Calculated properties

* Rb2Zn3O4 [No. 15]: r2SCAN meta-GGA elastic constant (C11) 102 GPa, elastic constant (C12) 36.6 GPa, elastic constant (C13) 38.2 GPa, elastic constant (C22) 98.7 GPa, elastic constant (C23) 56.9 GPa, elastic constant (C33) 117 GPa
* LaMg2Cu [Cmcm]: r2SCAN meta-GGA elastic constant (C11) 73.0 GPa, elastic constant (C12) 36.6 GPa, elastic constant (C13) 39.8 GPa, elastic constant (C22) 81.9 GPa, elastic constant (C23) 30.0 GPa, elastic constant (C33) 70.5 GPa